Calculated properties

Crystal, Case, Theory, Remark, Result
"SiO₂(101) (α-cristobalite, single SiOH: 4.9 nm⁻²)", "C atom (in C12H34N4Zr; bonded to 3 H and N; C-N 1.45 Å) of reacted Zr(NEtMe)4 (turned into C12H34N4Zr (with H2 from the slab, on O)), coverage = 0.61/nm2", PBEsol ΔSCF on r2SCAN+rVV10 geometries, "its lab check passed, but had no case like this; other products may be lower", "core-level C 1s binding energy (from the vacuum level of the adsorbate-free surface, calibrated to one measured line) 291.91 eV"
C₃H₇NO₂ (solvent: water), "singlet, protonated at amine N; ligand, in any protonation state: β-alaninate", ωB97M-V/SMD//B3LYP-D4 with no outer waters, -, intrinsic atomic orbital charge on the most negative donor atom -0.76 e; intrinsic atomic orbital charge on the most positive H 0.381 e
substitution step from [NbO(OH)₃(H₂O)₂] + NH₃ to [NbO(NH₃)(OH)₃(H₂O)] + H₂O in water, -, LC-ωPBE-D3(BJ)/SMD//B3LYP-D4 with no outer waters, "not checked against measurements, and ωB97M-V/SMD's mean absolute error on binding constants is 8.1 log units", log10 of the equilibrium constant at 25 °C 4.3
amorphous Ga-Zn oxide (Ga:Zn = 1:2), "O atom (bonded to 4 Zn; 3.61 Å from the defect) at interstitial H (charge -1; as H on metal; nearest metals Ga at 1.5 Å, Zn at 2.2 Å, Zn at 2.3 Å, Zn at 2.9 Å and Zn at 3.4 Å)", LAK on r2SCAN geometries, such values missed their lab check; a learned potential made the glass; usually not the lowest form at this charge, quadrupole coupling C_Q of ¹⁷O -1.93 MHz